Crystal & Symmetry & System & Functional & Result \\
\hline
Ag5Sn & C2/m & - & mBEEF & electronic DOS in a window of about ±0.2 eV centered on the Fermi energy 0.238 states/eV per atom \\
alpha-strontium metasilicate & C2/c & Cu dopant on a Si site (CuSi) (site 2 of 2), 1 in 6 & PBEsol+DMFT & maximum dynamically screened moment of a d shell in the paramagnetic state 0.178 μ_B; largest equal-time local magnetic moment of any d shell 0.824 μ_B \\
Zr$_{2}$HfCN$_{2}$ & I4/mmm & (1 1 0) face, 6.9 Å film & r2SCAN meta-GGA & workfunction 2.50 eV \\
InB$_{4}$N$_{4}$P & R3m & - & DFT-LDA & electronic DOS in a window of about ±0.4 eV centered on the Fermi energy 0.145 states/eV per atom \\